Computed values

* an O vacancy near the interface of amorphous Al2O3 on bixbyite In2O3(001), 0.1 Å into the amorphous Al2O3 from interface 1: r2SCAN (remark: one site in one model; shallow levels aren't counted; a nearby site is lower; a lower state of another sort isn't counted; a lower structure may be missing) energetically favored defect charge across the full bandgap of bixbyite In₂O₃ 2 e